r2SCAN run on La2IrSn (space group P21/m) finished: main component V_zz of the EFG tensor at Ir = -35.8 ×10²¹ V/m², iridium electric field gradient (EFG) asymmetry parameter = 0.73, Ir quadrupolar coupling magnitude = 707 MHz, highest Ir NQR frequency = 384 MHz
r2SCAN run on Fe₂GaAl (space group P4/mmm, tetragonal) finished: main component V_zz of the EFG tensor at Fe = 1.27 ×10²¹ V/m², iron electric field gradient (EFG) asymmetry parameter = 0.05
r2SCAN run on CsIrZnH₆ (space group P312, trigonal) finished: main component V_zz of the EFG tensor at Ir = 2.67 ×10²¹ V/m², iridium electric field gradient (EFG) asymmetry parameter = 0.00
r2SCAN run on Ti₅Au (space group Cmmm, orthorhombic) finished: main component V_zz of the EFG tensor at Au = 6.78 ×10²¹ V/m², gold electric field gradient (EFG) asymmetry parameter = 0.70, Au quadrupolar coupling magnitude = 89.6 MHz, highest Au NQR frequency = 48.3 MHz